Computed values

We ran LDA on rescaled PBEsol geometries on the (40-41) face of Ru (ruthenium) [P6_3/mmc, No. 194] (non-reconstructed, misoriented from (10-10), terraces capped by a narrowly spaced plane pair, energetically preferred edge termination at the PBEsol level, its lowest-coordination site being Ru with 8 nearest neighbors) (remark: not checked against measurements) and found that its work function is 5.16 eV. Experiment gives Ru (hcp, P63/mmc) a work function of 4.52 eV (photoelectric). When an O atom (bonded to 1 In, 1 Ga and 2 Zn at 1.84 to 2.20 Å) in a-InGaZnO4 (cooling rate 3 K/ps) (quenched, defect-free, sample ID 8) is calculated with LAK on r²SCAN geometries (remark: such values missed their lab check; a learned potential made the glass), the quadrupole coupling C_Q of ¹⁷O is 3.64 MHz. We ran r²SCAN+rVV10 on a free-standing (001) film of 6 cation layers cut from tetragonal (P42/nmc) HfO2 (indexed on a 3.6 × 3.6 × 5.2 Å cell, with 2 × (O replaced by NH) on each face per 25 Å² cell) (remark: not checked against measurements; it may have no barrier to the lower form; only metastable) and found that its change from the bulk in the spacing between cation layers 1 and 2 (counted from the surface, mean of both faces) is -0.6 %, its change from the bulk in the spacing between cation layers 2 and 3 (counted from the surface, mean of both faces) is 0.5 % and its change from the bulk in the spacing between cation layers 3 and 4 (counted from the surface, mean of both faces) is 0.3 %. When migration of the N interstitial in IrSi (iridium monosilicide) [Pnma, No. 62] (along the [010] axis of maximum diffusivity) is calculated with r²SCAN + harmonic transition-state theory (remark: not checked against measurements; reaching this path from the most stable site may cost more), the log10 of the diffusivity in m²/s (100 °C) is -22.8, the log10 of the diffusivity in m²/s (400 °C) is -15.4, the log10 of the diffusivity in m²/s (800 °C) is -12.0, the activation energy of diffusion (Arrhenius slope at 400 °C) is 1.23 eV and the log10 of the diffusion prefactor D0 in m²/s (400 °C) is -6.3.